Simulation summary

scalar-relativistic r²SCAN predicts that an isolated neutral Sr–Y atom pair (lowest electronic state found, the interaction energy over the bare nuclei's repulsion) (remark: not checked against measurements) has an interatomic screening function at 0.3 Å separation of 0.131, an interatomic screening function at 0.35 Å separation of 0.102, an interatomic screening function at 0.4 Å separation of 0.0815, an interatomic screening function at 0.45 Å separation of 0.0671, an interatomic screening function at 0.5 Å separation of 0.0537 and an interatomic screening function at 0.6 Å separation of 0.0349. scalar-relativistic r²SCAN predicts that an isolated neutral Cl–Ta atom pair (lowest electronic state found, the interaction energy over the bare nuclei's repulsion) (remark: not checked against measurements; lacks spin-orbit coupling, which matters here) has an interatomic screening function at 1.6 Å separation of 0.000454, an interatomic screening function at 1.8 Å separation of -0.000138 and an interatomic screening function at 2 Å separation of -0.000429. scalar-relativistic r²SCAN gives an isolated neutral Ar–Mn atom pair (lowest electronic state found, the interaction energy over the bare nuclei's repulsion) (remark: not checked against measurements) an interatomic screening function at 1.1 Å separation of 0.00827, an interatomic screening function at 1.2 Å separation of 0.00614, an interatomic screening function at 1.3 Å separation of 0.00457, an interatomic screening function at 1.4 Å separation of 0.00341, an interatomic screening function at 1.5 Å separation of 0.00257 and an interatomic screening function at 1.6 Å separation of 0.00188. scalar-relativistic r²SCAN gives an isolated pair of neutral Ti and Ru atoms (lowest electronic state found, the interaction energy over the bare nuclei's repulsion) (remark: not checked against measurements) an interatomic screening function at 0.6 Å separation of 0.0401, an interatomic screening function at 0.7 Å separation of 0.0264 and an interatomic screening function at 0.8 Å separation of 0.0168. scalar-relativistic r²SCAN gives an isolated pair of neutral Sc atoms (lowest electronic state found, the interaction energy over the bare nuclei's repulsion) (remark: not checked against measurements) an interatomic screening function at 0.5 Å separation of 0.0712, an interatomic screening function at 0.6 Å separation of 0.0505, an interatomic screening function at 0.7 Å separation of 0.0350, an interatomic screening function at 0.8 Å separation of 0.0236, an interatomic screening function at 0.9 Å separation of 0.0167 and an interatomic screening function at 1 Å separation of 0.0123. scalar-relativistic r²SCAN predicts that an isolated pair of neutral Cl and Hg atoms (lowest electronic state found, the interaction energy over the bare nuclei's repulsion) (remark: not checked against measurements) has an interatomic screening function at 0.3 Å separation of 0.122, an interatomic screening function at 0.35 Å separation of 0.0956, an interatomic screening function at 0.4 Å separation of 0.0759, an interatomic screening function at 0.45 Å separation of 0.0606, an interatomic screening function at 0.5 Å separation of 0.0489 and an interatomic screening function at 0.6 Å separation of 0.0332. scalar-relativistic r²SCAN gives an isolated neutral W–W atom pair (lowest electronic state found, the interaction energy over the bare nuclei's repulsion) (remark: not checked against measurements) an interatomic screening function at 0.45 Å separation of 0.0413, an interatomic screening function at 0.5 Å separation of 0.0322, an interatomic screening function at 0.6 Å separation of 0.0196, an interatomic screening function at 0.7 Å separation of 0.0123, an interatomic screening function at 0.8 Å separation of 0.00789 and an interatomic screening function at 0.9 Å separation of 0.00512. scalar-relativistic r²SCAN predicts that an isolated pair of neutral C and Lu atoms (lowest electronic state found, the interaction energy over the bare nuclei's repulsion) (remark: not checked against measurements) has an interatomic screening function at 0.2 Å separation of 0.224, an interatomic screening function at 0.25 Å separation of 0.170, an interatomic screening function at 0.3 Å separation of 0.132, an interatomic screening function at 0.35 Å separation of 0.104, an interatomic screening function at 0.4 Å separation of 0.0823 and an interatomic screening function at 0.45 Å separation of 0.0655. scalar-relativistic r²SCAN predicts that an isolated neutral Cu–Nb atom pair (lowest electronic state found, the interaction energy over the bare nuclei's repulsion) (remark: not checked against measurements) has an interatomic screening function at 2.2 Å separation of -0.000220. scalar-relativistic r²SCAN predicts that an isolated pair of neutral Al and Cs atoms (lowest electronic state found, the interaction energy over the bare nuclei's repulsion) (remark: not checked against measurements) has an interatomic screening function at 1.2 Å separation of 0.00826, an interatomic screening function at 1.3 Å separation of 0.00644, an interatomic screening function at 1.4 Å separation of 0.00496, an interatomic screening function at 1.5 Å separation of 0.00378, an interatomic screening function at 1.6 Å separation of 0.00285 and an interatomic screening function at 1.8 Å separation of 0.00160. scalar-relativistic r²SCAN predicts that an isolated neutral Mn–Xe atom pair (lowest electronic state found, the interaction energy over the bare nuclei's repulsion) (remark: not checked against measurements) has an interatomic screening function at 3.5 Å separation of 1.79e-05 and an interatomic screening function at 3.75 Å separation of 9.32e-06. scalar-relativistic r²SCAN predicts that an isolated neutral Ca–Mo atom pair (lowest electronic state found, the interaction energy over the bare nuclei's repulsion) (remark: not checked against measurements) has an interatomic screening function at 0.6 Å separation of 0.0424, an interatomic screening function at 0.7 Å separation of 0.0299, an interatomic screening function at 0.8 Å separation of 0.0206, an interatomic screening function at 0.9 Å separation of 0.0141, an interatomic screening function at 1 Å separation of 0.00992 and an interatomic screening function at 1.1 Å separation of 0.00701. scalar-relativistic r²SCAN gives an isolated neutral Ag–Bi atom pair (lowest electronic state found, the interaction energy over the bare nuclei's repulsion) (remark: not checked against measurements) an interatomic screening function at 0.4 Å separation of 0.0611, an interatomic screening function at 0.45 Å separation of 0.0482, an interatomic screening function at 0.5 Å separation of 0.0388, an interatomic screening function at 0.6 Å separation of 0.0262, an interatomic screening function at 0.7 Å separation of 0.0178 and an interatomic screening function at 0.8 Å separation of 0.0121. scalar-relativistic r²SCAN gives an isolated pair of neutral He and Hg atoms (lowest electronic state found, the interaction energy over the bare nuclei's repulsion) (remark: not checked against measurements) an interatomic screening function at 2.4 Å separation of 0.000280, an interatomic screening function at 2.6 Å separation of 0.000163, an interatomic screening function at 2.8 Å separation of 9.31e-05 and an interatomic screening function at 3 Å separation of 5.2e-05. scalar-relativistic r²SCAN gives an isolated pair of neutral Al and I atoms (lowest electronic state found, the interaction energy over the bare nuclei's repulsion) (remark: not checked against measurements) an interatomic screening function at 0.25 Å separation of 0.186, an interatomic screening function at 0.3 Å separation of 0.149, an interatomic screening function at 0.35 Å separation of 0.120, an interatomic screening function at 0.4 Å separation of 0.0972, an interatomic screening function at 0.45 Å separation of 0.0792 and an interatomic screening function at 0.5 Å separation of 0.0655. scalar-relativistic r²SCAN predicts that an isolated neutral Ag–Hg atom pair (lowest electronic state found, the interaction energy over the bare nuclei's repulsion) (remark: not checked against measurements) has an interatomic screening function at 2.6 Å separation of -1.79e-05.